Simulation summary

Formula & Symmetry & Case & Functional & Remark & Electron affinity [eV] \\
\hline
Ge2HfTiO6 & R3m & (11-20) surface, 11.2 Å film & PBEsol & - & 2.7 \\
triclinic niobium trisulphide & - & two-dimensional crystal, thickness 1 layer & r2SCAN+D3(BJ) & - & 4.4 \\
BiTeCl (bismuth tellurium chloride) & P6_3mc, hexagonal & two-dimensional crystal, thickness 1 layer & HSE06@PBE & doubtful & 3.8 \\
PbS2 (lead disulfide) & Pa-3, cubic & (1 1 0) facet, 9.7 Å thick film & PBEsol & - & 3.4 \\